Simulation summary

Within DLPNO-CCSD(T)/CBS//B3LYP-D4 plus ωB97M-V/SMD solvation, the aqueous cleavage of the Si-Si bond of SiH(NH2)2-SiH3 (a cluster model of silicon-rich nitride) by HF2⁻ (3 further explicit waters, etchant at 1 mol/L, associative path) (remark: this method missed its lab check) is found to have a Gibbs energy of the fourth transition state relative to the separated reactants (H transfer, 25 °C) of 0.7 kJ/mol and a Gibbs energy of the product complex relative to the separated reactants (25 °C) of -130.4 kJ/mol. an isolated pair of neutral He and Bi atoms (lowest electronic state found, head-on collision, by centre-of-mass energy) was studied in scalar-relativistic r2SCAN (remark: not checked against measurements; lacks spin-orbit coupling, which matters here), where its distance of closest approach (at 1 eV) equals 2.157 Å, its distance of closest approach (at 3 eV) equals 1.683 Å, its distance of closest approach (at 10 eV) equals 1.274 Å, its distance of closest approach (at 30 eV) equals 0.998 Å and its distance of closest approach (at 100 eV) equals 0.721 Å. An unsupported 0.69-nm-thick nanosheet with (110) faces, made of Pt [Fm-3m] (5 atomic layers, 300 K, current along [1-10]) was studied in PBEsol + non-self-consistent spin-orbit coupling (remark: not checked against measurements), where its ballistic conductance per width (Fermi level shifted by -0.2 eV) equals 12.8 G₀/nm, its ballistic conductance per width (Fermi level shifted by -0.1 eV) equals 13.2 G₀/nm, its ballistic conductance per width (Fermi level shifted by +0.1 eV) equals 12.7 G₀/nm and its ballistic conductance per width (Fermi level shifted by +0.2 eV) equals 11.1 G₀/nm. Within r2SCAN+rVV10, wurtzite-type AlN with magnesium substituted on 12.5% and germanium on 12.5% of the cation sites (stress-free, one quasi-random Al36Mg6Ge6N48 cell) is found to have a volume per cation site of 21.42 Å³, a c/a ratio of 1.602 and a mean internal parameter u of 0.3815. Within r2SCAN+rVV10, the etch step (*Si)SiF3 + *Si-F → *Si-*Si + SiF4(g) (SiF4 leaving, with a neighbour's F; once the site has reacted with 2 F2) on Si(110), with one F on each top Si atom (1.25 nm² cell) (remark: not checked against measurements; may include the relief of strain in an etched pit) is found to have a reaction energy (to the adsorbed products, before desorption) of -1.03 eV. Within one-shot HSE06 on r2SCAN+rVV10 orbitals and geometries, an m-ZrO2 (011) slab in vacuum (P21/c, 8 cation layers) (in-plane lattice relaxed, with areas as cut, bare) (remark: not checked against measurements; the k-mesh can miss a band edge) is found to have an electron affinity (from the bulk band edge, mean of both faces) of 1.87 eV. polar orthorhombic (Pca21) ZrO2 with Gd on 6.25% of the cation sites and Nb on 6.25% of the cation sites (stress-free, one quasi-random Zr28Gd2Nb2O64 cell) was studied in LDA (remark: not checked against measurements), where its mean optical permittivity equals 5.56. Within harmonic transition-state theory on rev-vdW-DF2, the reaction RhCp(CO)2* + O* → RhCp(CO)* + CO2* on Rh(111) (remark: this method missed its lab check on barriers; a lower path, on which other bonds change too, may exist) is found to have a log10 of the forward rate constant in s⁻¹ (200 °C, per site at unit coverages) of -1.0, a log10 of the forward rate constant in s⁻¹ (300 °C, per site at unit coverages) of 1.4, a log10 of the forward rate constant in s⁻¹ (400 °C, per site at unit coverages) of 3.1 and a log10 of the backward rate constant in s⁻¹ (300 °C, per site at unit coverages) of 2.7. An O atom (bonded to 2 In and 1 Ga; 3.11 Å from the defect) at an O vacancy holding one H (charge -1; as H on metal; the missing O was bonded to 2 In and 1 Ga; nearest metals Ga at 1.7 Å, In at 2.3 Å, In at 2.4 Å, Ga at 3.1 Å and In at 3.2 Å) in indium gallium oxide (amorphous, 1 In per 1 Ga) was studied in LAK on r2SCAN geometries (remark: such values missed their lab check; a learned potential made the glass; metals trap two of the electrons, and in HSE06 such forms are almost never as stable as charge +1), where its quadrupole coupling C_Q of ¹⁷O equals 4.87 MHz. Within r²SCAN, O_i defect in amorphous In-Ga-Zn oxide, cation ratio In:Ga:Zn = 5:1:6 (at a site where it rests at charge 0 as a peroxide ion, with O bonded to In at 2.20 Å, In at 2.28 Å, In at 2.55 Å, and O bonded to In at 2.23 Å, In at 2.28 Å, Zn at 2.40 Å) (remark: a learned potential made the glass; not checked against measurements, and a related check on crystals missed; a single hole may be bound too weakly; one site in one model) is found to have a transition level below conduction band (0/-1) of 0.03 eV and a transition level above valence band (0/-1) of 1.08 eV. Within HSE06, a Si dangling bond with two Ge back bonds and one O back bond near the interface between a HfO2/SiO2 stack and Si0.75Ge0.25(001) strained to the Si lattice constant (0.4 Å into the Si0.75Ge0.25 from interface 4, the lower (001) face of Si0.75Ge0.25 against SiO2, total charge 0, reaction: Si• + NH3 → Si-NH2 + H) (remark: one path at one site in one model; the bonds that change differ from those named; the released atom ends up bonded, not free; a doubtful saddle; no saddle lies above both ends; not checked against measurements) is found to have an energy of the transition state relative to the neutral dangling bond alone and NH3 in the gas of 0.29 eV. Within GGA-PBEsol, Si substituting for Mo at the (103)[010] symmetric tilt grain boundary in C11b MoSi2 (one antisite atom per 0.99 nm²) (remark: not checked against measurements) is found to have a segregation energy from a substitutional site in bulk MoSi2 (negative if bound) (most stable site) of -1.23 eV. Within r2SCAN+rVV10, GaN(0001) with every outermost Ga singly capped (OH:H2O = 3:1), following OH → F ligand exchange at 2.9 nm⁻² (1.05 nm² cell) (remark: the polar slab has an unscreened field; the starting surface has a lower form) is found to have a shift of the vacuum level from the unmodified surface (against the potential deep in the slab) of 0.43 eV. Within optB88-vdW//r2SCAN+rVV10, the reaction HfCp(NMe2)3 → C11H22HfN3* + H* (by C-H scission; HfCp(NMe2)3 = (cyclopentadienyl)tris(dimethylamido)hafnium) at a full inhibitor layer of acetic acid (bound by AcOH → C2H3O2* + ½ H2; 6.7 per nm²) on bare Cu(111) surface (1.48 nm² cell) (remark: not checked against measurements; a product has no bond to the surface, and might desorb; the inhibitors move aside, over an unknown barrier) is found to have a reaction energy (from the separated reactants to the adsorbed products) of 0.66 eV. The etch step HF(g) → F (on 1 Ag) + H (on 3 Ag) (HF breaking its H-F bond) on bare Ag(111) surface (1.15 nm² cell) was studied in r2SCAN+rVV10, where its zero-point correction to the activation barrier (from the adsorbed state) equals -0.15 eV, its zero-point correction to the transition-state energy (relative to the separated reactants) equals -0.15 eV, its zero-point correction to the adsorption energy before reaction equals 0.01 eV and its zero-point correction to the reaction energy (from the separated reactants to the product) equals -0.08 eV. Within optB88-vdW//rev-vdW-DF2, atomic Si adsorbed on Ni-terminated δ-Ni2Si(100) (axes b < a < c) (remark: the same calculation in rev-vdW-DF2 missed its lab check; the surface itself rearranges) is found to have a formation energy (against SiH4(g) and H2(g)) of -0.53 eV.